At the r2SCAN+rVV10 level, NiGeS₃ [C2/m] shows an electron effective mass along the b axis of 0.44 m_e, an electron mass 7° off the ab-plane normal of 0.60 m_e and an electron effective mass in a direction tilted 7 degrees from the a axis of 2.8 m_e.
At the r2SCAN+U level, MoZr₂Ba₃O₉ [C2/m] shows an electron effective mass along the b axis of 0.48 m_e and an electron mass 35° off the ab-plane normal of 0.58 m_e.
At the r2SCAN+rVV10 level, anti-La2O3-type Mg₃Sb₂ shows an electron eff. mass (ab plane) of 0.28 m_e and an effective electron mass in the c direction of 0.22 m_e.
According to r2SCAN+U, VFeLi₄Te₂O₁₂ [P1] has an electron m* at 6° relative to [11̄0] of 2.0 m_e, an electron m* at 3° relative to [110] of 2.6 m_e and a m_e* (⊥ ab) of 14 m_e.
At the r2SCAN level, Zr₄GdLa₃O₁₄ [R3̄m] shows an electron eff. mass (ab plane) of 4.0 m_e and an effective electron mass in the c direction of 4.5 m_e.
At the r2SCAN level, ZnRaAsF [P4/nmm] shows an electron eff. mass (ab plane) of 0.16 m_e and an effective electron mass in the c direction of 5.8 m_e.
At the r2SCAN+rVV10 level, Nb₄H₃S₈ [P6̄m2] shows an electron eff. mass (ab plane) of 2.2 m_e.
According to r2SCAN, Ga₂NiS₄ [C2] has an electron mass 4° off the ab-plane normal of 4.7 m_e, an electron effective mass in a direction tilted 4 degrees from the a axis of 7.3 m_e and an electron effective mass along the b axis of 14 m_e.
At the r2SCAN+U level, VHfSr₂O₆ [C2/m] shows a conduction-band effective mass along a of 0.78 m_e and an electron effective mass along the b axis of 0.80 m_e.
At the r2SCAN+rVV10 level, NaOsH2Br8 [C2/m] shows an electron effective mass along the b axis of 1.3 m_e and a conduction-band effective mass along a of 3.5 m_e.
At the r2SCAN+rVV10 level, PuCuCl₆ [C2/m] shows an electron m* at 4° relative to [101] of 2.5 m_e and an electron effective mass along the b axis of 13 m_e.
At the r2SCAN+rVV10 level, HfSe₂Cl₁₂ [Fdd2] shows an electron effective mass along the b axis of 4.3 m_e, a conduction-band effective mass along a of 4.7 m_e and an effective electron mass in the c direction of 26 m_e.